Computed values

Task: estimate the GGA-PBEsol result for nickel manganese nitride (NiMn₅N₅) [P4/mmm].
Answer: theoretical VBM–CBM gap 0.00 eV

Q: What does r²SCAN give for ruthenium tantalum oxide (RuTa₂O₆) [P4₂/mnm]?
A: The theoretical VBM–CBM gap is 0.98 eV.

Task: estimate the HSE result for barium nickelate [Pnma].
Answer: theoretical VBM–CBM gap 3.28 eV

Task: estimate the DD-r²SCANH with spin-orbit coupling result for AgAl₂AsTe₂ [I4̄m2].
Answer: theoretical VBM–CBM gap 1.73 eV

Task: estimate the r²SCAN result for HgTe3 [C2].
Answer: theoretical VBM–CBM gap 0.82 eV

Q: What does G0W0 with spin-orbit coupling give for rutile hafnium oxide?
A: The theoretical VBM–CBM gap is 6.23 eV.
As measured, HfO2 (phase not stated) has a band gap of 5.6 eV.

Task: estimate the HSE result for intermetallic Re₃CoOs [Amm2].
Answer: theoretical VBM–CBM gap 0.00 eV

Q: What does HSE give for Rb₂ZnGeTe₄ [C2/c]?
A: The theoretical VBM–CBM gap is 1.23 eV.

Q: What does r²SCAN+rVV10 give for defect chalcopyrite HgIn₂Te₄ [I4̄]?
A: The theoretical VBM–CBM gap is 0.96 eV.
Measurements on it find a band gap of 0.86 eV (defect chalcopyrite, 298 K, structure assignment uncertain).

Task: estimate the HSE result for YZr2Ni3InBi2 [Imm2].
Answer: theoretical VBM–CBM gap 0.35 eV

Task: estimate the r²SCAN+rVV10 result for thallium manganese gold telluride (TlMn₃AuTe₄) [Ima2].
Answer: theoretical VBM–CBM gap 1.10 eV

Q: What does r²SCAN give for OsBeGe [P4/nmm]?
A: The theoretical VBM–CBM gap is 0.00 eV.

Task: estimate the r²SCANh result for yttrium gold scandium sulfide (YAu₈Sc₇S₁₆) [Pm].
Answer: theoretical VBM–CBM gap 2.38 eV

Task: estimate the HSE result for Cd₂OTe [I4̄2d].
Answer: theoretical VBM–CBM gap 0.48 eV

Q: What does HSE give for Cu₂HgSiSe₄ [I4̄2m]?
A: The theoretical VBM–CBM gap is 0.93 eV.

Task: estimate the r²SCAN result for lanthanum thorium copper arsenide (LaTh₂CuAs₄) [I4̄2d].
Answer: theoretical VBM–CBM gap 0.47 eV